Simulation summary

Compound	Case	Functional	Remark	Result
F–Si(100)(2×1) with one Si–F bond per dimer atom	N atom (bonded to 2 C and Zr, and to Si of the surface) of intact adsorbed ZrCp(NMe2)3, coverage 0.85 × 10¹⁴ cm⁻²	r2SCAN+rVV10	at best metastable, as a reacted form is lower	length of the shortest nitrogen–carbon bond 1.47 angstrom; max. N-C bond distance 1.49 angstrom; bond distance R(N–Zr) 2.39 angstrom; d(N–Si_surf) 1.86 angstrom; vertical distance above the highest heavy atom of the adsorbate-free surface 0.1 angstrom
adsorbate-free Mo (110) facet	N atom (bonded to 2 C and Mo) of intact adsorbed Mo(NMe2)4, coverage 0.89 × 10¹⁴ cm⁻²	r2SCAN+rVV10	partly dissociated, with a bond stretched by over 18%	length of the shortest nitrogen–carbon bond 1.43 angstrom; max. N-C bond distance 1.45 angstrom; bond distance R(N–Mo) 1.99 angstrom; vertical distance above the highest heavy atom of the adsorbate-free surface 3.5 angstrom
adsorbate-free Ru (0001) facet	N atom (bonded to 2 C and Ta) of intact adsorbed Ta(NtBu)(NEt2)3, coverage 0.63 × 10¹⁴ cm⁻²	r2SCAN+rVV10	-	length of the shortest nitrogen–carbon bond 1.46 angstrom; max. N-C bond distance 1.47 angstrom; bond distance R(N–Ta) 2.03 angstrom; vertical distance above the highest heavy atom of the adsorbate-free surface 3.7 angstrom
hydroxylated wurtzite-phase ZnO(101̄0) carrying 3.0 terminal and 3.0 bridging OH with 3.0 co-adsorbed H₂O per nm²	N atom (in C4H13N2Si; bonded to 2 C and Si; accepting an H bond from O) of the adsorbed product of the step O-H* + SiH(NMe2)3 → O-SiH(NMe2)2* + HNMe2, coverage 0.75 × 10¹⁴ cm⁻²	r2SCAN+rVV10	the product may have lower forms	length of the shortest nitrogen–carbon bond 1.46 angstrom; max. N-C bond distance 1.47 angstrom; bond distance R(N–Si) 1.76 angstrom; H···acceptor distance of the hydrogen bond accepted from O 1.74 angstrom; vertical distance above the highest heavy atom of the adsorbate-free surface 2.0 angstrom